Crystal	Symmetry	Functional	Result
Al9Si2O16(BO3)	Cm	DFT-r2SCAN	hole effective mass along the c axis 5.3 m₀; hole mass along the b-axis 11 m₀
Cs2TlUCl8	P2/m	r2SCAN+U	hole effective mass along [100] 1.5 m₀; hole effective mass perpendicular to the ab plane 36 m₀
Cs2LiScI6	P-3m1	r2SCAN+rVV10	valence-band hole effective mass within the ab plane 0.88 m₀; hole effective mass along the c axis 1.6 m₀
Zr(HPO3)2	P-3	r2SCAN+rVV10	valence-band hole effective mass within the ab plane 2.0 m₀; hole effective mass along the c axis 18 m₀
HgAtF	P-1	r2SCAN+rVV10	hole mass along the b-axis 0.36 m₀; hole mass 23° off [10−1] 8.5 m₀; hole mass 18° off [101] 16 m₀
Cu4FeGe2S7	C2	DFT-r2SCAN	hole effective mass at 18° from the normal to the ab plane 0.79 m₀; hole mass along the b-axis 1.9 m₀; effective hole mass along a direction 18° from the a axis 4.5 m₀
C10H6Ag2N10O6	C2/c	r2SCAN+rVV10	effective hole mass along a direction 16° from the a axis 4.0 m₀; hole mass along the b-axis 7.3 m₀; hole effective mass at 16° from the normal to the ab plane 22 m₀
C10H8Br2Fe	P21	r2SCAN+rVV10	hole mass 5° off [10−1] 34 m₀; hole mass along the b-axis 47 m₀